Computed values

HISS gives Cu2HgSnS2TeSe (Cm) a ΔE_mix vs. Fmm2 Cu2HgSnS2Se2 and Fmm2 Cu2HgSnS2Te2 of 1.743 meV/atom.